Simulation summary

At the r²SCAN level, the neutral gallium vacancy (V_Ga) in hexagonal CeGaNi (P-62m) (supercell size: 27 atoms) (remark: doubtful) shows a density of states within about 0.4 eV of the Fermi level of 1.875 states/eV per atom.